At the HSE level, the (110) surface of cubic Zr2TiAl (Fm-3m) (9.5 Å film) (remark: doubtful: it includes the strain energy of another functional's geometry) shows a specific surface energy of 1.83 J m⁻². At the r²SCAN level, the (100) surface of LaPdGeN (P4/nmm) (5.9 Å film) shows a specific surface energy of 1.18 J m⁻². According to PET-MAD-S 1.6 (machine-learned potential), the (11-20) surface of BaSrPtSi (R3m) (4.3 Å film) has a specific surface energy of 0.62 J m⁻². According to GGA-PBEsol, the (11-20) surface of trigonal RbMgIrCl6 (P312) (9.4 Å film) has a specific surface energy of 0.42 J m⁻². According to EAM (force field), the (010) surface of orthorhombic PtPd2Cu (Cmcm) (7.7 Å film) has a specific surface energy of 1.91 J m⁻². At the GGA-PBEsol level, the (001) surface of tetragonal Ga2Al (P4/mmm) (6.1 Å film) shows a specific surface energy of 0.62 J m⁻². At the r²SCAN level, the (10-10) surface of hexagonal Mn6Ge2P (P-62m) (5.5 Å film) shows a specific surface energy of 1.70 J m⁻². At the PET-OMat-S (machine-learned potential) level, the (001) surface of monoclinic Hf2Ta3 (C2/m) (11.6 Å film) shows a specific surface energy of 1.96 J m⁻².